DFT results

Q: What does PET-OMAD-S (machine-learned potential) give for Cd3BeS3Te (P3m1)?
A: The G_VRH is 10.12 GPa, the polycrystalline Young's modulus (Hill) is 28.64 GPa, the C11 is 59.41 GPa, the C12 is 51.34 GPa, the C13 is 43.13 GPa and the C33 is 123.8 GPa.

Task: estimate the PET-OMat-S (machine-learned potential) result for V2Ni4Al3Ga3 (I4/mmm).
Answer: G_VRH 59.57 GPa, polycrystalline Young's modulus (Hill) 157.9 GPa, maximum phonon frequency at Γ (simulation cell) 322.2 cm^-1, formation energy referenced to the P4/mmm phases of VNi2Al3 and VNi2Ga3 -3.987 meV/atom, ν_VRH 0.325 and polycrystalline P-wave velocity 5.833 km s⁻¹

Q: What does DFT-PBEsol give for stannite copper cadmium germanium selenide?
A: The G_VRH is 23.81 GPa, the polycrystalline Young's modulus (Hill) is 63.75 GPa, the C11 is 86.71 GPa, the C12 is 58.10 GPa, the C13 is 55.60 GPa and the C33 is 81.12 GPa.

Q: What does PET-OMat-S (machine-learned potential) give for TaCu5Al4 (P4/mmm)?
A: The G_VRH is 41.99 GPa, the polycrystalline Young's modulus (Hill) is 114.0 GPa, the C11 is 158.1 GPa, the C12 is 119.9 GPa, the C13 is 124.9 GPa and the C33 is 148.5 GPa.